## CrTa2O6 in P42/mnm, No. 136
r²SCAN results
formation energy: -2.85 eV per atom

## KLaTe2 in R-3m
r²SCAN results
formation energy: -1.77 eV per atom

## (H3O)UO2(PO4) in P21/c
r2SCAN+rVV10 results
formation energy: -2.20 eV per atom

## MnICl in Pmn21, No. 31
r2SCAN+U+rVV10 results
formation energy: -1.16 eV per atom